Pd3Mn2 (I4/mmm, No. 139), (001) face; RPBE (remark: on (001), next to Pd); barrier to splitting gaseous CH4 in RPBE: 1.52 eV; transition-state energy for splitting CH4 in RPBE: 1.52 eV; energy of CH4's fragments side by side in RPBE: 1.35 eV